Simulation summary

Formula  System  Method  Remark  Result
OH-terminated α-cristobalite SiO<sub>2</sub>(101) with 4.9 single Si-OH groups per nm²  band of the bend of OH bonded to Si (the highest in wavenumber of 3 such; one mode per cell) at the reacting site after the step O-SiH2I* + H2O → O-SiH2(OH)* + HI (earlier: SiH2I2 binds at O-H and loses I as HI), A<sub>cell</sub> = 1.6 nm²  PBEsol  such values missed their lab check in r2SCAN+rVV10; the product may have lower forms  harmonic wavenumber 1139 cm-1
otherwise H-covered Si(001)-2×1  band of the bend of GeH bonded to Ge and Si (the lower in wavenumber of 2 such; one mode per cell) at the reacting site after the step GeH3* → GeH* + H2(g) (at the two atoms of one dimer (Ge-GeH3 and Ge-H)), 2.4 nm² cell  r2SCAN+rVV10  the product may have lower forms  harmonic wavenumber 484 cm-1; harmonic wavenumber ν̃ of the deuterated analogue (D instead of H) 340 cm-1